Computed values

When the WN (0001)/trigonal SiO2 (01-11) interface is calculated with r²SCAN+rVV10 with HSE06 band edges (remark: this method failed a lab check: a barrier's change between two metals on one substrate), the electron barrier is 3.29 eV and the hole barrier is 4.57 eV.

When the YGe3 (010)/InN (10-10) interface is calculated with r²SCAN+rVV10 with HSE06 band edges (remark: this method failed a lab check: a barrier's change between two metals on one substrate), the electron barrier is -0.68 eV and the hole barrier is 1.37 eV.

When the VRh3 (100)/SrTiN2 (001) interface is calculated with r²SCAN+rVV10 with HSE06 band edges (remark: this method failed a lab check: a barrier's change between two metals on one substrate), the electron barrier is -0.09 eV and the hole barrier is 2.00 eV.

We ran r²SCAN+rVV10 with HSE06 band edges on the CuAu3 (100)/Mg2NF (001) interface (remark: this method failed a lab check: a barrier's change between two metals on one substrate) and found that its electron barrier is 2.26 eV and its hole barrier is 1.41 eV.

We ran hybrid DFT (HSE06) on substitutional Al on the Si site at the Ti5Si3(0001)/Si(111) interface (1.95×10¹⁴ cm⁻²) (remark: another sort of site lies lower; an idealized interface; the same calculation in r2SCAN failed its lab check) and found that its electron barrier is 0.76 eV and its hole barrier is 0.40 eV.

When the Td-WTe2/monolayer phosphorene contact is calculated with r²SCAN+rVV10 with HSE06 band edges (remark: this method failed a lab check: a barrier's change between two contacts, against spectra), the electron barrier is 0.875 eV and the hole barrier is 0.642 eV.

When amorphous Al0.8Y0.2O1.5 on GaAs is calculated with r²SCAN with hybrid band edges (remark: a learned potential made the glass; this method failed its lab check), the electron barrier is 2.102 eV and the hole barrier is 3.559 eV.

When an YRh5/GaN (10-10) stack is calculated with r²SCAN with HSE06 band edges (remark: this method failed its lab check), the electron barrier is 1.15 eV and the hole barrier is 2.01 eV.

When the V5Si3 (100)/LaSF (001) interface is calculated with r²SCAN+rVV10 with HSE06 band edges (remark: this method failed a lab check: a barrier's change between two metals on one substrate), the electron barrier is -0.22 eV and the hole barrier is 2.57 eV.

We ran r²SCAN+rVV10 with HSE06 band edges on the Cr3C2 (001)/ScPdSb (100) interface (remark: this method failed a lab check: a barrier's change between two metals on one substrate) and found that its electron barrier is 0.49 eV and its hole barrier is -0.09 eV.

We ran r²SCAN+rVV10 with HSE06 band edges on the PrHg (110)/RbTbSe2 (10-14) interface (remark: this method failed a lab check: a barrier's change between two metals on one substrate; 4f levels left out) and found that its electron barrier is 0.27 eV and its hole barrier is 2.27 eV.

When CuAu (101)/rock salt-structured MgO (001) is calculated with r²SCAN+rVV10 with HSE06 band edges, the electron barrier is 4.21 eV.

We ran r²SCAN with HSE06 band edges on a ZrSi2/Si (001) stack, with O segregation (remark: this method failed its lab check) and found that its electron barrier is 0.33 eV and its hole barrier is 0.79 eV.

When a HfGe2/c-BN (001) stack is calculated with r²SCAN with HSE06 band edges (remark: this method failed its lab check), the electron barrier is 4.18 eV and the hole barrier is 1.61 eV.

When Fm-3m Ir(100) on F-43m HfPdSn(100) is calculated with r²SCAN+rVV10 with HSE06 band edges (remark: this method failed a lab check: a barrier's change between two metals on one substrate), the electron barrier is 0.46 eV and the hole barrier is 0.13 eV.

We ran r²SCAN with hybrid band edges on a-Ga0.8Ho0.2O1.5 on a GaN substrate (remark: a learned potential made the glass; this method failed a lab check: barrier for electrons; 4f levels left out) and found that its electron barrier is 0.609 eV.